Sr3MnO (#221); DFT-HSE06; density of states within about 0.2 eV of the Fermi level 0.435 states/eV per atom; largest spin moment on one atom 4.715 μB
cubic perovskite SrTaO3 (#221), +4.5% biaxial strain parallel to (110), zero out-of-plane strain; v2-sregTM; density of states within about 0.2 eV of the Fermi level 0.265 states/eV per atom
TiNbMo6 (#123), [110], [001] shear strain component = +4.5%; DFT-PBEsol; density of states within about 0.2 eV of the Fermi level 0.596 states/eV per atom; energy relative to the unstrained cell 7.353 meV/atom; shear stress 3.314 GPa
Li7Ag2 (#162); PBEsol+D3(BJ); density of states within about 0.2 eV of the Fermi level 0.360 states/eV per atom
AgCu7 (#225); DFT-r2SCAN; density of states within about 0.2 eV of the Fermi level 0.304 states/eV per atom
ZrRu3N4 (#65), at p = 3 GPa; TPSS; density of states within about 0.2 eV of the Fermi level 0.899 states/eV per atom
Ni3AgSb2Bi (#8), uniaxial strain ε = -1.5% along [001]; DFT-PBEsol; density of states within about 0.2 eV of the Fermi level 0.441 states/eV per atom; energy relative to the unstrained cell 1.394 meV/atom; uniaxial stress, positive in tension -1.779 GPa
TiTa2Al2 (#127); optB88-vdW; density of states within about 0.2 eV of the Fermi level 0.713 states/eV per atom